[r2SCAN+rVV10] alpha-Al2O3 (0001) bearing 15.3 bridging OH per nm², with 5.1 OH per nm² replaced by F, cell area 1.37 nm² (remark: from a provisional projection): mean ICOHP of the intact back bonds to O before the modification (surface Al bonded to 1 F of the added atoms) = -4.79 eV, mean ICOHP of the intact back bonds to O after the modification (surface Al bonded to 1 F of the added atoms) = -4.86 eV
[transition-state theory on ωB97M-V//r2SCAN+rVV10] a-Si3N4 slab terminated by NH2 (4.3 nm⁻²) and NH (4.3 nm⁻²), (ethylcyclopentadienyl)(pyrrolyl)ruthenium adsorbed on a full inhibitor layer of acetylacetone (enol) (bound by Hacac + NH2* → C5H7O2* + NH3; 3.4 per nm²), less one molecule per cell,, 1.16 nm² surface unit cell, gas-phase pressure of 10 Pa (remark: not checked against measurements; one patch of a glass that a learned potential made; the slab has a lower form; with estimated vibrations): log10 of the equilibrium fractional coverage by the intact molecule, ignoring reactions (250 °C) = -5.2
[r2SCAN] amorphous InGaZnO4 (a-InGaZnO4), Zn atom (neighbours O at 1.90, 1.96 and 2.10 Å; H at 1.72 Å; nearest metal Zn at 2.94 Å; 1.72 Å from the defect) at an O vacancy holding one H (charge -1; as H on metal; the missing O was bonded to 3 In and 1 Zn; nearest metals In at 2.1 Å, Zn at 2.3 Å, In at 2.5 Å, In at 2.8 Å and Ga at 3.0 Å) (remark: such values missed their lab check; a learned potential made the glass; it may ionize in a larger cell; metals trap two of the electrons, and in HSE06 such forms are almost never as stable as charge +1; includes a lasting rearrangement of the glass): quadrupole coupling C_Q of ⁶⁷Zn = 23.7 MHz, field-gradient asymmetry η = 0.14
[r2SCAN+rVV10] Ru(0001) (clean surface), reaction Hf(NEtMe)4 → Hf(NEtMe)3* + NEtMe* (Hf(NEtMe)4 = tetrakis(ethylmethylamido)hafnium) at a full inhibitor layer of 3-hexyne (bound by hexyne → C6H9* + ½ H2; 3.2 per nm²), supercell area of 1.57 nm² (remark: not checked against measurements; from a constrained structure, not a true saddle; the inhibitors move aside, over an unknown barrier): transition-state energy (relative to the separated reactants) = 3.82 eV, activation barrier (from the adsorbed state) = 4.66 eV, shift of the transition-state energy by the inhibitor (inhibited less uninhibited surface, each at its best site) = 6.90 eV
[r2SCAN-D4/SMD//B3LYP-D4] aqueous-phase H2O2/HCl oxidation of the Si–Si bond in a SiH(SiH3)2-SiH3 cluster representing silicon, 3 extra waters included explicitly, relative to the preassociated etchant at 1 M, single-step oxidation path (remark: this method missed its lab check): Gibbs energy of the reactant complex relative to the separated reactants (25 °C) = 34.9 kJ/mol, Gibbs energy of the transition state relative to the separated reactants (2 Si-O bonds form, Si-Si breaks, O-O breaks and H transfer, 25 °C) = 91.9 kJ/mol, Gibbs energy of the product complex relative to the separated reactants (25 °C) = -442.4 kJ/mol
[HSE06-D3(BJ)//r2SCAN+rVV10] amorphous HfO2 with 6.7 OH/nm², reaction [C2H5O]* + Ru(tmm)(CO)3 → [C2H5O]Ru(tmm)(CO)2* + CO (Ru(tmm)(CO)3 = tricarbonyl(trimethylenemethane)ruthenium) at a full inhibitor layer of ethanol (bound by EtOH + OH* → C2H5O* + H2O; 5.9 per nm²), less one molecule per cell,, supercell area of 1.19 nm² (remark: not checked against measurements; one patch of a glass that a learned potential made): reaction energy (from the separated reactants to the adsorbed products) = 1.58 eV, reaction energy (from the separated reactants to the separated products) = 1.99 eV
[rev-vdW-DF2] diffusion of subsurface O toward the Al-terminated Al3Ti(110) surface, O_sub → O_ads between lowest-energy sites, starting depth ≤ 2.15 Å, weakest-bound of 7 adatoms per cell (10.0 nm⁻²), the rest coadsorbed (remark: not checked against measurements; the layer reconstructs the surface, and other reconstructions may be lower; metastable, as a structure with another adatom moved lies lower; rough, as the saddle is mainly a motion of other atoms): zero-point correction to the barrier = -0.01 eV, rate prefactor (300 °C) = 5e+12 s⁻¹
[rev-vdW-DF2] reaction Mo(cyclo[CCHCHCHCH])(Cp)* → Mo(Cp)* + cyclo[CCHCHCHCH]* on Mo(321) (remark: this method puts whole depositions too far uphill): reaction energy (each species adsorbed separately) = -0.18 eV